Simulation summary

r2SCAN predicts that tetragonal La2O8Ti2Zn [P-4m2] (at 600 K) has an a-axis lattice thermal conductivity of a single 100 nm grain of 3.4 W m-1 K-1, a lattice thermal conductivity κL of an individual 100 nm crystallite along the b axis of 3.4 W m-1 K-1 and an intragrain lattice thermal conductivity along c for a grain size of 100 nm of 1.6 W m-1 K-1. r2SCAN predicts that orthorhombic Ca3MgSn2 [Ibam] (at 300 K) has an a-axis lattice thermal conductivity of a single 100 nm grain of 1.4 W m-1 K-1, a lattice thermal conductivity κL of an individual 100 nm crystallite along the b axis of 1.2 W m-1 K-1 and an intragrain lattice thermal conductivity along c for a grain size of 100 nm of 1.9 W m-1 K-1. r2SCAN predicts that trigonal GaGeHSr [P3m1] (at 600 K) has an a-axis lattice thermal conductivity of a single 100 nm grain of 3.8 W m-1 K-1, a lattice thermal conductivity κL of an individual 100 nm crystallite along the b axis of 3.8 W m-1 K-1 and an intragrain lattice thermal conductivity along c for a grain size of 100 nm of 2.3 W m-1 K-1. r2SCAN predicts that orthorhombic RuSi2 [Cmce] (at 300 K) has an a-axis lattice thermal conductivity of a single 100 nm grain of 13 W m-1 K-1, a lattice thermal conductivity κL of an individual 100 nm crystallite along the b axis of 11 W m-1 K-1 and an intragrain lattice thermal conductivity along c for a grain size of 100 nm of 10 W m-1 K-1. r2SCAN predicts that monoclinic BaMg3N4Ti [Cm] (at 600 K) has an a-axis lattice thermal conductivity of a single 100 nm grain of 2.7 W m-1 K-1, a lattice thermal conductivity κL of an individual 100 nm crystallite along the b axis of 4.7 W m-1 K-1 and an intragrain lattice thermal conductivity along c for a grain size of 100 nm of 2.6 W m-1 K-1. r2SCAN predicts that rhombohedral Ga3O7V [R3m] (at 300 K) has an a-axis lattice thermal conductivity of a single 100 nm grain of 3.2 W m-1 K-1, a lattice thermal conductivity κL of an individual 100 nm crystallite along the b axis of 3.2 W m-1 K-1 and an intragrain lattice thermal conductivity along c for a grain size of 100 nm of 2.9 W m-1 K-1. r2SCAN gives trigonal AgF6GaZn [P-31c] (at 300 K) an a-axis lattice thermal conductivity of a single 100 nm grain of 1.8 W m-1 K-1, a lattice thermal conductivity κL of an individual 100 nm crystallite along the b axis of 1.8 W m-1 K-1 and an intragrain lattice thermal conductivity along c for a grain size of 100 nm of 0.87 W m-1 K-1. r2SCAN gives Sn3O4 [P42/mbc] (at 300 K) an a-axis lattice thermal conductivity of a single 100 nm grain of 2.8 W m-1 K-1, a lattice thermal conductivity κL of an individual 100 nm crystallite along the b axis of 2.8 W m-1 K-1 and an intragrain lattice thermal conductivity along c for a grain size of 100 nm of 5.9 W m-1 K-1. r2SCAN+U predicts that orthorhombic CuFe2O8Sr3 [Pmm2] (at 300 K) (remark: metallic, and in good metals electrons carry most of the heat; the lattice part leaves out scattering by electrons, so may be too high) has an a-axis lattice thermal conductivity of a single 100 nm grain of 3.1 W m-1 K-1, a lattice thermal conductivity κL of an individual 100 nm crystallite along the b axis of 1.5 W m-1 K-1 and an intragrain lattice thermal conductivity along c for a grain size of 100 nm of 2.6 W m-1 K-1. r2SCAN predicts that Sm4Si2O7S3 [I41/amd] (at 600 K) has an a-axis lattice thermal conductivity of a single 100 nm grain of 1.0 W m-1 K-1, a lattice thermal conductivity κL of an individual 100 nm crystallite along the b axis of 1.0 W m-1 K-1 and an intragrain lattice thermal conductivity along c for a grain size of 100 nm of 0.80 W m-1 K-1. r2SCAN gives tetragonal S4SiZn2 [I-42m] (at 300 K) an a-axis lattice thermal conductivity of a single 100 nm grain of 4.4 W m-1 K-1, a lattice thermal conductivity κL of an individual 100 nm crystallite along the b axis of 4.4 W m-1 K-1 and an intragrain lattice thermal conductivity along c for a grain size of 100 nm of 6.4 W m-1 K-1. r2SCAN predicts that trigonal BaO6Ta2 [P-31m] (at 600 K) has an a-axis lattice thermal conductivity of a single 100 nm grain of 1.9 W m-1 K-1, a lattice thermal conductivity κL of an individual 100 nm crystallite along the b axis of 1.9 W m-1 K-1 and an intragrain lattice thermal conductivity along c for a grain size of 100 nm of 0.91 W m-1 K-1. r2SCAN gives Sc2TeO6 [P321] (at 300 K) an a-axis lattice thermal conductivity of a single 100 nm grain of 4.1 W m-1 K-1, a lattice thermal conductivity κL of an individual 100 nm crystallite along the b axis of 4.1 W m-1 K-1 and an intragrain lattice thermal conductivity along c for a grain size of 100 nm of 4.9 W m-1 K-1. r2SCAN+U gives orthorhombic Ba4FeO10Ti2 [Cmce] (at 300 K) an a-axis lattice thermal conductivity of a single 100 nm grain of 1.9 W m-1 K-1, a lattice thermal conductivity κL of an individual 100 nm crystallite along the b axis of 1.2 W m-1 K-1 and an intragrain lattice thermal conductivity along c for a grain size of 100 nm of 1.8 W m-1 K-1. r2SCAN gives Ag2GeO3 [P212121] (at 300 K) an a-axis lattice thermal conductivity of a single 100 nm grain of 1.4 W m-1 K-1, a lattice thermal conductivity κL of an individual 100 nm crystallite along the b axis of 1.0 W m-1 K-1 and an intragrain lattice thermal conductivity along c for a grain size of 100 nm of 1.2 W m-1 K-1. r2SCAN+rVV10 gives Ba2GaSnP [P21/m] (at 600 K) an a-axis lattice thermal conductivity of a single 100 nm grain of 0.53 W m-1 K-1, a lattice thermal conductivity κL of an individual 100 nm crystallite along the b axis of 1.5 W m-1 K-1 and an intragrain lattice thermal conductivity along c for a grain size of 100 nm of 0.62 W m-1 K-1. r2SCAN gives rhombohedral S3Sc2 [R-3] (at 300 K) an a-axis lattice thermal conductivity of a single 100 nm grain of 4.1 W m-1 K-1, a lattice thermal conductivity κL of an individual 100 nm crystallite along the b axis of 4.1 W m-1 K-1 and an intragrain lattice thermal conductivity along c for a grain size of 100 nm of 2.7 W m-1 K-1. r2SCAN gives trigonal O6SrTeTi [P-31c] (at 600 K) an a-axis lattice thermal conductivity of a single 100 nm grain of 3.0 W m-1 K-1, a lattice thermal conductivity κL of an individual 100 nm crystallite along the b axis of 3.0 W m-1 K-1 and an intragrain lattice thermal conductivity along c for a grain size of 100 nm of 1.6 W m-1 K-1. r2SCAN predicts that monoclinic As2Ba2O5 [P2_1/c] (at 300 K) has an a-axis lattice thermal conductivity of a single 100 nm grain of 1.4 W m-1 K-1, a lattice thermal conductivity κL of an individual 100 nm crystallite along the b axis of 1.1 W m-1 K-1 and an intragrain lattice thermal conductivity along c for a grain size of 100 nm of 0.97 W m-1 K-1. r2SCAN gives rhombohedral AlO3Sc [R-3] (at 600 K) an a-axis lattice thermal conductivity of a single 100 nm grain of 5.9 W m-1 K-1, a lattice thermal conductivity κL of an individual 100 nm crystallite along the b axis of 5.9 W m-1 K-1 and an intragrain lattice thermal conductivity along c for a grain size of 100 nm of 5.7 W m-1 K-1. r2SCAN+U gives monoclinic CoNd2O6Pt [P2_1/c] (at 600 K) an a-axis lattice thermal conductivity of a single 100 nm grain of 2.2 W m-1 K-1, a lattice thermal conductivity κL of an individual 100 nm crystallite along the b axis of 2.2 W m-1 K-1 and an intragrain lattice thermal conductivity along c for a grain size of 100 nm of 2.5 W m-1 K-1. r2SCAN predicts that rhombohedral BO3Y [R-3c] (at 600 K) has an a-axis lattice thermal conductivity of a single 100 nm grain of 3.0 W m-1 K-1, a lattice thermal conductivity κL of an individual 100 nm crystallite along the b axis of 3.0 W m-1 K-1 and an intragrain lattice thermal conductivity along c for a grain size of 100 nm of 2.6 W m-1 K-1. r2SCAN gives Na2PtF6 [P321] (at 300 K) an a-axis lattice thermal conductivity of a single 100 nm grain of 0.89 W m-1 K-1, a lattice thermal conductivity κL of an individual 100 nm crystallite along the b axis of 0.89 W m-1 K-1 and an intragrain lattice thermal conductivity along c for a grain size of 100 nm of 0.80 W m-1 K-1. r2SCAN gives orthorhombic N2O3Zr3 [Cmc2_1] (at 600 K) an a-axis lattice thermal conductivity of a single 100 nm grain of 4.2 W m-1 K-1, a lattice thermal conductivity κL of an individual 100 nm crystallite along the b axis of 3.0 W m-1 K-1 and an intragrain lattice thermal conductivity along c for a grain size of 100 nm of 3.8 W m-1 K-1.